First-principles data

G₀W₀@r2SCAN run on InSiSe3 [P-31m, trigonal], start: r²SCAN, carriers: electrons finished: m_e* (G0W0, lightest direction) = 0.15 m_e, G0W0 electron effective mass along the heaviest direction = 0.16 m_e, assured electron DOS mass m_de from one-shot GW = 0.14 m_e, N_v*K* (electrons, G_0W_0) = 1, assured G₀W₀ conduction-band complexity factor = 1
G₀W₀@r2SCAN run on CsZn4P3 [P4/mmm, tetragonal], start: r²SCAN, carriers: electrons finished: m_e* (G0W0, lightest direction) = 0.17 m_e, G0W0 electron effective mass along the heaviest direction = 33.81 m_e, assured electron DOS mass m_de from one-shot GW = 0.63 m_e, N_v*K* (electrons, G_0W_0) = 3.8, assured G₀W₀ conduction-band complexity factor = 3.8